{"compound": "unsaturated bond on a Si atom bonded to three C atoms, close to the interface of SiO2 on the polar faces of 4H-SiC, model 3", "system": "0.6 Å into the 4H-SiC from interface 1, the Si face, (0001), of 4H-SiC against SiO2, total charge +1, reaction: Si-H + H on an anion → bare Si + H2", "method": "DFT-r2SCAN", "remark": "one path at one site in one model; the same calculation in HSE06 missed its lab check", "energy of the transition state relative to the neutral dangling bond alone, H2 in the gas and a hole at the valence edge of 4H-SiC [eV]": -0.76, "energy of the final state relative to the neutral dangling bond alone, H2 in the gas and a hole at the valence edge of 4H-SiC [eV]": -1.22}